{"formula": "Ca2CdZn2Te5", "sg": "I-4m2", "xc": "PET-MAD-S 1.6 (machine-learned potential)", "elastic constant C44 [GPa]": 2.95, "Poisson's ratio (Hill average)": 0.414}
{"formula": "orthorhombic ordered Ge0.2Si0.8C", "sg": "Imm2, orthorhombic", "xc": "TASK", "remark": "doubtful", "hole mass (harmonic mean over directions) [m_e]": 0.527}
{"formula": "trigonal CV2", "sg": "P-3m1, trigonal", "case": "+2.4% [11-20] uniaxial strain, lateral dimensions fixed", "xc": "HISS", "remark": "without LO-TO splitting", "top optical phonon [cm⁻¹]": 727}
{"formula": "trigonal Ni2In2Sb", "sg": "P-3m1, trigonal", "xc": "r²SCAN+rVV10", "density of states within about 0.2 eV of the Fermi level [states/eV per atom]": 0.471}
{"formula": "rhombohedral Ca2Pd3Au", "sg": "R-3m, rhombohedral", "xc": "r²SCAN+SOC", "density of states within about 0.2 eV of the Fermi level [states/eV per atom]": 0.412}
{"formula": "hexagonal SrAg5", "sg": "P6/mmm, hexagonal", "case": "fixed SrMg5 cell", "xc": "DFT-LDA", "lowest optical phonon at the zone centre (negative if imaginary) [cm⁻¹]": 37.51}
{"formula": "TaFe2In", "sg": "Fm-3m", "xc": "GGA-PBEsol", "volume [Å³ per atom]": 13.8}
{"formula": "Hf2InS", "sg": "R3m", "case": "on the lattice of Ti2InS", "xc": "r²SCAN+rVV10", "calculated band gap [eV]": 0.00}
{"formula": "trigonal CsScBiH", "sg": "P3m1, trigonal", "xc": "GGA-PBEsol", "remark": "doubtful", "hole mass (harmonic mean over directions) [m_e]": 0.966}
{"formula": "rhombohedral InSiP", "sg": "R3m, rhombohedral", "xc": "GGA-PBEsol", "volume [Å³ per atom]": 23.4}
{"formula": "tetragonal ordered In0.5Ga0.5BN2", "sg": "I-42m, tetragonal", "xc": "GGA-PBEsol", "mean electron mass [electron masses]": 0.28}
{"formula": "monoclinic AuZrAsO5", "sg": "C2/c, monoclinic", "xc": "r²SCAN+rVV10", "remark": "doubtful", "hole mass (harmonic mean over directions) [m_e]": 2.257}